* Ba2AgSn3 (space group Fmmm): r2SCAN wavelength (dip in reflectance) 460 nm, reflectance (dip in reflectance) 40 %
* InGd (space group Pmmm, No. 47): r2SCAN wavelength (dip in reflectance) 720 nm, reflectance (dip in reflectance) 48 %
* CuNi₄La₂Sb₃ (space group P4̄m2, No. 115): r2SCAN wavelength (dip in reflectance) 400 nm, reflectance (dip in reflectance) 35 %
* Ga₅NiLu₃ (space group P6̄2m, No. 189): r2SCAN wavelength (dip in reflectance) 480 nm, reflectance (dip in reflectance) 49 %
* Cu₆YO₈ (space group Fm3̄m, No. 225): r2SCAN wavelength (dip in reflectance) 460 nm, reflectance (dip in reflectance) 18 %
* Ca₃N₄ (space group C2/m, No. 12): r2SCAN wavelength (dip in reflectance) 530 nm, reflectance (dip in reflectance) 33 %
* MnB₄ (space group Immm, No. 71): r2SCAN wavelength (dip in reflectance) 720 nm, reflectance (dip in reflectance) 38 %
* Y₅CTe₄ (space group I4, No. 79): r²SCAN+rVV10 wavelength (dip in reflectance) 720 nm, reflectance (dip in reflectance) 16 %
* GaBa₂SbAs (space group P2₁/m, No. 11): r²SCAN+rVV10 wavelength (dip in reflectance) 610 nm, reflectance (dip in reflectance) 29 %
* Sc8PTe4S3 (space group R-3m): r2SCAN wavelength (dip in reflectance) 450 nm, reflectance (dip in reflectance) 25 %
* IrNb3S6 (space group P6322): r2SCAN wavelength (dip in reflectance) 400 nm, reflectance (dip in reflectance) 35 %
* V2AuGa (space group P4/mmm): r2SCAN wavelength (dip in reflectance) 670 nm, reflectance (dip in reflectance) 45 %